[transition-state theory on optB88-vdW//r2SCAN+rVV10] amorphous SiO2 surface with an OH density of 4.1 nm⁻², reaction O-H* + Mo(C6H6)2 → O-Mo(C6H6)(C6H6·H)* at a full inhibitor layer of acetic acid (bound by AcOH + OH* → C2H3O2* + H2O; 3.4 per nm²), less one molecule per cell,, supercell area 1.45 nm², p_gas = 10 Pa (remark: not checked against measurements; a spectator ligand has slipped on or left its metal; a structure isn't fully relaxed; an unconfirmed saddle; one patch of a glass that a learned potential made; the product can fall back, so it assumes a further step that takes 1 s; the slab has a lower form; with estimated vibrations): log10(r_net / s⁻¹) per site at 150 °C, competing reactions neglected = -15.2, log10(r_net / s⁻¹) per site at 250 °C, competing reactions neglected = -15.0, log10(r_net / s⁻¹) per site at 350 °C, competing reactions neglected = -14.8
[transition-state theory on rev-vdW-DF2//r2SCAN+rVV10] amorphous Al2O3 with 7.2 OH per nm², reaction O-H* + SiMe2(NMe2)2 → O-SiMe2(NMe2)* + HNMe2 (SiMe2(NMe2)2 = bis(dimethylamino)dimethylsilane), 1.11 nm² cell, gas at 10 Pa (remark: this method missed its lab check on sticking probabilities; a higher saddle may lie on the way; one patch of a glass that a learned potential made; the slab has a lower form): log10(r_net / s⁻¹) per site at 150 °C, competing reactions neglected = -0.6, log10(r_net / s⁻¹) per site at 250 °C, competing reactions neglected = -1.4, log10(r_net / s⁻¹) per site at 350 °C, competing reactions neglected = -2.0, log10(r_net / s⁻¹) per site at 450 °C, competing reactions neglected = -2.4
[transition-state theory on optB88-vdW//r2SCAN+rVV10] non-crystalline Si3N4 with 4.3 surface NH2 and 4.3 surface NH per square nanometer, reaction MoF6 → MoF5* + F* at a full inhibitor layer of acetic acid (bound by AcOH + NH2* → C2H3O2* + NH3; 4.3 per nm²), supercell area 1.16 nm², p_gas = 10 Pa (remark: not checked against measurements; from a constrained structure, not a true saddle; its edge-sharing tetrahedra may be unusually reactive; one patch of a glass that a learned potential made; the product can fall back, so it assumes a further step that takes 1 s; the slab has a lower form; with estimated vibrations): log10(r_net / s⁻¹) per site at 250 °C, competing reactions neglected = -4.0, log10(r_net / s⁻¹) per site at 400 °C, competing reactions neglected = -6.2, log10(r_net / s⁻¹) per site at 550 °C, competing reactions neglected = -7.5
[transition-state theory on r2SCAN+rVV10] amorphous Ta2O5 surface with an OH density of 4.7 nm⁻², reaction AcOH → OAc* + H* (by O-H scission; AcOH = acetic acid), supercell area 1.27 nm², p_gas = 10 Pa (remark: this method missed its lab check on sticking probabilities; one patch of a glass that a learned potential made; the product can fall back, so it assumes a further step that takes 1 s; the slab has a lower form; with estimated vibrations): log10(r_net / s⁻¹) per site at 150 °C, competing reactions neglected = -4.1, log10(r_net / s⁻¹) per site at 250 °C, competing reactions neglected = -3.5, log10(r_net / s⁻¹) per site at 350 °C, competing reactions neglected = -4.6, log10(r_net / s⁻¹) per site at 450 °C, competing reactions neglected = -5.9
[transition-state theory on rev-vdW-DF2//r2SCAN+rVV10] clean Ru(0001) surface, reaction HfCp2Cl2 → Hf(C5H5)2Cl* + Cl* (HfCp2Cl2 = dichlorobis(cyclopentadienyl)hafnium) at a full inhibitor layer of acetic acid (bound by AcOH → C2H3O2* + ½ H2; 7.6 per nm²), supercell area 1.57 nm², p_gas = 10 Pa (remark: not checked against measurements; a surface atom is drawn up, over an unknown barrier; an inhibitor lifts off the surface, over an unknown barrier; from a constrained structure, not a true saddle; includes a rearrangement of the surface; the final products' energy is unknown; the inhibitors move aside, over an unknown barrier; with estimated vibrations): log10(r_net / s⁻¹) per site at 150 °C, competing reactions neglected = -47.1, log10(r_net / s⁻¹) per site at 250 °C, competing reactions neglected = -38.5, log10(r_net / s⁻¹) per site at 350 °C, competing reactions neglected = -32.7
[transition-state theory on r2SCAN+rVV10] bare Mo(110), reaction HfCl4 → HfCl3* + Cl* at a full inhibitor layer of aniline (bound by aniline → C6H6N* + ½ H2; 2.6 per nm²), 1.54 nm² cell, gas at 10 Pa (remark: not checked against measurements; an unconfirmed saddle; the inhibitors move aside, over an unknown barrier; the product can fall back, so it assumes a further step that takes 1 s; with estimated vibrations): log10(r_net / s⁻¹) per site at 150 °C, competing reactions neglected = -8.4, log10(r_net / s⁻¹) per site at 250 °C, competing reactions neglected = -9.3, log10(r_net / s⁻¹) per site at 350 °C, competing reactions neglected = -10.0
[transition-state theory on optB88-vdW//r2SCAN+rVV10] clean W(110) surface, reaction toluidine → C7H8N* + H* (by C-H scission; toluidine = p-toluidine), supercell area 1.13 nm², p_gas = 10 Pa (remark: r2SCAN+rVV10 missed its lab check on sticking probabilities): log10(r_net / s⁻¹) per site at 150 °C, competing reactions neglected = 4.4, log10(r_net / s⁻¹) per site at 250 °C, competing reactions neglected = 4.3, log10(r_net / s⁻¹) per site at 350 °C, competing reactions neglected = 4.3, log10(r_net / s⁻¹) per site at 450 °C, competing reactions neglected = 4.3
[transition-state theory on r2SCAN+rVV10] H-passivated Si(100)-2×1 with each dimer atom bonded to one H, reaction AcOH → OAc* + H* (by O-H scission, opening one of the surface's Si-Si bonds; AcOH = acetic acid), supercell area 1.18 nm², p_gas = 10 Pa (remark: this method missed its lab check on sticking probabilities; with estimated vibrations): log10(r_net / s⁻¹) per site at 150 °C, competing reactions neglected = -13.6, log10(r_net / s⁻¹) per site at 250 °C, competing reactions neglected = -11.0, log10(r_net / s⁻¹) per site at 350 °C, competing reactions neglected = -9.2, log10(r_net / s⁻¹) per site at 450 °C, competing reactions neglected = -8.1
[transition-state theory on optB88-vdW//r2SCAN+rVV10] amorphous HfO2 surface with an OH density of 6.7 nm⁻², reaction O-[C4H12NSi]* + Hf(OtBu)4 → O-Hf(OtBu)3* + [C4H12NSi]OtBu (Hf(OtBu)4 = tetrakis(tert-butoxo)hafnium) at a full inhibitor layer of bis(dimethylamino)dimethylsilane (bound by SiMe2(NMe2)2 + H* → SiC4H12N* + C2H7N; 1.7 per nm²), less one molecule per cell,, supercell area 1.19 nm², p_gas = 10 Pa (remark: not checked against measurements; crowded by its periodic images; from a constrained structure, not a true saddle; one patch of a glass that a learned potential made; with estimated vibrations): log10(r_net / s⁻¹) per site at 150 °C, competing reactions neglected = -7.0, log10(r_net / s⁻¹) per site at 250 °C, competing reactions neglected = -4.2, log10(r_net / s⁻¹) per site at 350 °C, competing reactions neglected = -4.6
[transition-state theory on optB88-vdW//r2SCAN+rVV10] m-ZrO2(-111) hydroxylated with 4.5 bridging OH nm⁻², reaction OH* + BuSH → SBu* + H2O (BuSH = butanethiol), supercell area 1.33 nm², p_gas = 10 Pa (remark: r2SCAN+rVV10 missed its lab check on sticking probabilities; includes a rearrangement of the surface; no saddle was found): log10(r_net / s⁻¹) per site at 150 °C, competing reactions neglected = 4.1, log10(r_net / s⁻¹) per site at 250 °C, competing reactions neglected = 3.9, log10(r_net / s⁻¹) per site at 350 °C, competing reactions neglected = 3.7, log10(r_net / s⁻¹) per site at 450 °C, competing reactions neglected = 3.6
[transition-state theory on r2SCAN+rVV10] AlN(0001), with NH2 on three in four of the top Al atoms and NH3 on the rest, carrying the product of Ru(tmm)(CO)3 → Ru(tmm)(CO)2* + CO, reaction Ru(tmm)(CO)2* + H2 → RuH(CO)2(tmm·H)* (and then RuC6H8O2 leaves to the gas), 1.00 nm² cell, gas at 10 Pa (remark: not checked against measurements; an upper limit; the polar slab has an unscreened field; the precursor's own reaction is doubtful; the saddle may be that of another motion): log10(r_net / s⁻¹) per site at 150 °C, competing reactions neglected = -5.8, log10(r_net / s⁻¹) per site at 250 °C, competing reactions neglected = -3.9, log10(r_net / s⁻¹) per site at 350 °C, competing reactions neglected = -2.6, log10(r_net / s⁻¹) per site at 450 °C, competing reactions neglected = -1.7
[transition-state theory on r2SCAN+rVV10] clean Pt(111) surface, reaction [C2H4O]H* + MoO2Cl2 → [C2H4O]MoO2Cl* + HCl at a full inhibitor layer of ethanol (bound by EtOH → C2H5O* + ½ H2; 4.2 per nm²), less one molecule per cell,, supercell area 1.67 nm², p_gas = 10 Pa (remark: not checked against measurements; a higher saddle may lie on the way; a lower path may exist; an unconfirmed saddle; with estimated vibrations): log10(r_net / s⁻¹) per site at 250 °C, competing reactions neglected = -1.0, log10(r_net / s⁻¹) per site at 400 °C, competing reactions neglected = -0.8, log10(r_net / s⁻¹) per site at 550 °C, competing reactions neglected = -0.6
[transition-state theory on r2SCAN+rVV10] clean Co(0001) surface, reaction MoO2Cl2 → MoOCl2* + O* at a full inhibitor layer of aniline (bound by aniline → C6H6N* + ½ H2; 2.0 per nm²), less one molecule per cell,, supercell area 1.47 nm², p_gas = 10 Pa (remark: not checked against measurements; no saddle was found; the inhibitors move aside, over an unknown barrier; the product can fall back, so it assumes a further step that takes 1 s; the products lie above the transition state; with estimated vibrations): log10(r_net / s⁻¹) per site at 250 °C, competing reactions neglected = -5.8, log10(r_net / s⁻¹) per site at 400 °C, competing reactions neglected = -4.5, log10(r_net / s⁻¹) per site at 550 °C, competing reactions neglected = -3.7
[transition-state theory on HSE06-D3(BJ)//r2SCAN+rVV10] amorphous TiO2 surface with an OH density of 4.1 nm⁻², reaction MoCl5 → MoCl4* + Cl* at a full inhibitor layer of 3-hexyne (bound by hexyne + H* → C6H11*; 2.7 per nm²), less one molecule per cell,, supercell area 1.46 nm², p_gas = 10 Pa (remark: not checked against measurements; an unconfirmed saddle; one patch of a glass that a learned potential made; the product can fall back, so it assumes a further step that takes 1 s; with estimated vibrations): log10(r_net / s⁻¹) per site at 250 °C, competing reactions neglected = -1.3, log10(r_net / s⁻¹) per site at 400 °C, competing reactions neglected = -3.4, log10(r_net / s⁻¹) per site at 550 °C, competing reactions neglected = -5.3
[transition-state theory on rev-vdW-DF2//r2SCAN+rVV10] clean Cu(111) surface, reaction HfCl4 → HfCl3* + Cl* at a full inhibitor layer of 1-octanethiol (bound by OctSH → C8H17S* + ½ H2; 6.1 per nm²), supercell area 1.48 nm², p_gas = 10 Pa (remark: not checked against measurements; from a constrained structure, not a true saddle; the final products' energy is unknown; the inhibitors move aside, over an unknown barrier; with estimated vibrations): log10(r_net / s⁻¹) per site at 150 °C, competing reactions neglected = -40.2, log10(r_net / s⁻¹) per site at 250 °C, competing reactions neglected = -32.5, log10(r_net / s⁻¹) per site at 350 °C, competing reactions neglected = -27.2